DFT results

crystal & symmetry & system & theory & remark & result \\
\hline
Al₄Mn (021) & Cm, no. 8 & terminated by 2 Al over MnAl₂ and, on the other side, terminated by Al over Al and Al & r2SCAN & - & mean E_surf 1.26 J/m2; average tensile surface stress (τ_11 + τ_22)/2 1.2 N/m \\
PdCr₃N & P4̄m2, no. 115 & dilute Al impurity & r2SCAN & it replaces Cr; with a chemical potential of 0.0 eV for the replaced atom & ΔH_sol (elemental solute reference) -0.82 eV \\